Calculated properties

When an O atom (bonded to 3 Ga; 2.88 Å from the defect) at interstitial H (charge +1; as a hydroxyl; nearest metals Ga at 2.4 Å, Ga at 2.4 Å, Ga at 2.8 Å, Zn at 2.9 Å and Ga at 3.0 Å) in amorphous In-Ga-Zn oxide (In:Ga:Zn = 1:4:1) is calculated with r2SCAN meta-GGA (remark: not checked against measurements; a learned potential made the glass; without the cell's charged background, about 0.2 eV higher per unit of positive charge; with the core hole its sign may differ), the initial-state O 1s core-level binding energy shift relative to the O average in the defect-free film is 0.79 eV and the initial-state O 1s core-level binding energy shift relative to the same atom in the defect-free structure is 0.01 eV.

We ran r2SCAN meta-GGA on an O atom (bonded to 1 Ga and 3 Zn; 2.73 Å from the defect) at interstitial H (charge +1; as a hydroxyl; nearest metals Zn at 2.4 Å, Zn at 2.4 Å, Zn at 2.7 Å, In at 2.8 Å and Ga at 2.9 Å) in low-density amorphous InGaZnO4 (5.24 g/cm³) (remark: not checked against measurements; a learned potential made the glass; includes a lasting rearrangement of the glass; without the cell's charged background, about 0.2 eV higher per unit of positive charge; with the core hole its sign may differ) and found that its initial-state O 1s core-level binding energy shift relative to the O average in the defect-free film is 0.41 eV and its initial-state O 1s core-level binding energy shift relative to the same atom in the defect-free structure is 0.13 eV.

When an ordered monolayer of the carboxylic acid C19H38O2 (R-COOH → RCOO* + H*, R = octadecyl, H* on a surface anion) on unpassivated (10-10) face of wurtzite ZnO is calculated with BEEF-vdW on rev-vdW-DF2 geometries (remark: not checked against measurements; a small difference, which magnifies errors), the reaction energy per additional molecule as coverage goes from 2.98 to 3.98 nm⁻² (negative if favourable) is -2.6 eV and the reaction energy per additional molecule as coverage goes from 3.98 to 4.47 nm⁻² (negative if favourable) is -2.6 eV.

When an In atom (bonded to 6 O; 2.44 Å from the defect) at an O vacancy holding one H (charge +1; as H on metal; the missing O was bonded to 4 In; nearest metals In at 2.0 Å, In at 2.4 Å, In at 2.4 Å, In at 2.9 Å and In at 3.4 Å) in amorphous In-Zn oxide (In:Zn = 5:1) is calculated with r2SCAN meta-GGA (remark: such values missed their lab check, which had only other elements; a learned potential made the glass), the ¹¹⁵In C_Q is 175 MHz and the asymmetry parameter η of the electric field gradient tensor is 0.37.

We ran r2SCAN meta-GGA on a native Si interstitial (Si(i)) in molybdenum silicide MoSi2 (space group I4/mmm) (remark: not checked against measurements; a lower path may exist) and found that its saddle-point volume minus initial-state volume for a jump along c is 7.6 Å3, its Vineyard attempt frequency along c is 6.0 THz and its unstable-mode frequency (magnitude) at the saddle point for diffusion along [001] is 4.3 THz.

When Hf incorporated on the Si sublattice next to P incorporated on the Si sublattice (Hf(Si)–P(Si)) in β-Si3N4 (space group P63/m) (charge 0, spin 1/2, about C1 symmetry, nucleus: N with 3 Si at 1.73 to 1.76 Å, 3.17 Å from the atom with the most spin) is calculated with HSE06 hybrid DFT (remark: this charge is never the stable one), the a_iso(¹⁴N) is 38.2 MHz, the ¹⁴N anisotropic hyperfine constant b (A∥ = a + 2b) is 2.16 MHz, the ¹⁴N quadrupole coupling constant e²qQ/h is -2.07 MHz, the ηQ is 0.26, the net unpaired spin inside the atomic Voronoi polyhedron is 0.070 electrons and the Ns↑ − Ns↓ in the atom's PAW sphere is 0.012 electrons.

We ran harmonic transition-state theory on r2SCAN+rVV10//rev-vdW-DF2 on the reaction Mo(PhEt)2* → Mo(cyclo[C(CHCH3)CHCHCHCHCH])(PhEt)* + H* on Mo(321) precovered with 7.8 H per nm² (1.67 nm² cell, PhEt: ethylbenzene) (remark: the same calculation in rev-vdW-DF2 missed its lab check on clean surfaces' barriers; any barrier to entering the layer is left out; may be too fast, as any rise to the separated fragments isn't counted) and found that its log10 of the reactive sticking coefficient at 300 °C, neglecting site blocking by the layer is 0.0.

When a Zr atom (bonded to 4 N, and to Ni and Si of the surface) of intact adsorbed Zr(NEtMe)4 on bare NiSi(010), in the setting Pnma, whose b is the shortest axis (coverage 0.44 per nm²) is calculated with PBEsol ΔSCF on r2SCAN+rVV10 geometries (remark: not checked against measurements; the thin slab distorts; the surface is metastable, as it has a lower form; partly dissociated, with a bond stretched by over 18%; less sure for a transition metal in a compound), the core-level Zr 3d5/2 binding-energy shift (relative to Zr bonded to 4 N in gaseous Zr(NEtMe)4, after adding the adsorbate-free surface's work function) is 0.26 eV.

When an Al-on-N antisite (Al(N)) in aluminum nitride AlN (N↑ − N↓ equivalent to 2 μB at q = 0 and 1 μB at q = -1) is calculated with r2SCAN meta-GGA (remark: such barriers missed their lab check, and real ones can be far lower), the Eb (Marcus), electron capture, q = 0 is 0.21 eV.

We ran rev-vdW-DF2 on r2SCAN+rVV10 geometries on the reaction Ge-Se + HF → Ge-F + H-Se of one molecule with one Ge-Se bond in amorphous GeSe (at one 2.4 Å bond picked as typical, with the attacked Ge bonded to 4 Se, and the leaving Se to 2 Ge at an angle of 98° to the bond) (remark: not checked against measurements; a learned potential made the glass) and found that its initial-state energy (molecule next to the bond) referenced to the free gas and the bare glass is -0.12 eV.

When the band of the wag of SiH2 bonded to Cl and O (mixed with the scissor of SiH2 bonded to Cl and O; one mode per cell) at the reacting site after the step O-H* + SiH2Cl2 → O-SiH2Cl* + HCl on hydroxylated α-Al2O3(0001) with a bridging OH density of 15.3 nm⁻² (cell area 1.4 nm²) is calculated with r2SCAN+rVV10 (remark: such values missed their lab check in r2SCAN+rVV10; the product may have lower forms), the band position (harmonic approximation) is 918 cm^-1 and the harmonic band position after H → D exchange is 693 cm^-1.

We ran CCSD(T)//ωB97X-D3(BJ) on the gas-phase dissociative electron attachment e⁻ + CrOCl4 → CrCl4⁻ + O (remark: not checked against measurements; a large triples correction) and found that its thermodynamic threshold energy at 0 K is -1.60 eV.